First-principles data

[r²SCAN] Ni3Te4Se2 in C2/m: Drude plasma frequency = 3.72 eV, root-mean-square Fermi velocity = 4.62 ×10⁵ m/s, interconnect figure of merit ρλ = 17.4 ×10⁻¹⁶ Ω m², smallest intraband plasma frequency = 3.09 eV, max. plasma freq. = 4.19 eV, ρλ product along the best axis = 14.1 ×10⁻¹⁶ Ω m²
[r²SCAN] Y-Ni-Sn compound Y4NiSn8 in Pmm2: reflectance at 450 nm = 51 %, reflectance at 550 nm = 53 %, reflectance at 633 nm = 55 %, reflectance at 650 nm = 55 %
[r2SCAN+U] manganese chromium tin oxide Mn3Cr3Sn2O16 in Cm: formation enthalpy = -1.84 eV atom⁻¹
[r2SCAN+U] bismuth manganese palladium oxide Bi2MnPdO6 in R3: C15 = 5.1 GPa